(001)-oriented monoclinic HfO<sub>2</sub> between (001)-oriented TaN electrodes, model's only Ta atom bonded to four N and one Ta in the electrode in a stack by PBEsol on r²SCAN geometries (remark: atoms' shifts narrowly missed their lab check; one small model of the interface; the stack has a lower, rebuilt form) -> Ta 4f binding-energy shift without final-state screening, taking the mean line inside the electrode as zero -0.46 eV